Formula & Space group & Functional & Computed band gap [eV] \\
\hline
Al3Pt & P63/mmc & HSE06 & 0.00 \\